Simulation summary

Calculations on Mo<sub>3</sub>PtS<sub>4</sub>Te<sub>4</sub> (P2/m, no. 10) with r2SCAN+rVV10 (remark: doubtful: the result may have an error that comes from the set-up or the analysis) yield a Mo-site bond distance averaged over the first neighbor shell of 2.645 Å.